ytterbium vanadium oxide YbVO₄ (I4₁/amd) | r2SCAN | field gradient Vzz (V): -3.78 ×10²¹ V/m² | field gradient's asymmetry (V): 0.10 | quadrupole coupling size (V): 4.75 MHz | highest NQR line (V): 1.02 MHz | field gradient Vzz (O): 2.05 ×10²¹ V/m² | field gradient's asymmetry (O): 0.85
BaEu₆H₂Si₃B₆O₂₆ (P6mm) | r2SCAN | field gradient Vzz (Ba): 14.0 ×10²¹ V/m² | field gradient's asymmetry (Ba): 0.00 | quadrupole coupling size (Ba): 79.7 MHz | highest NQR line (Ba): 39.9 MHz | field gradient Vzz (H): 4.00 ×10²¹ V/m² | field gradient's asymmetry (H): 0.00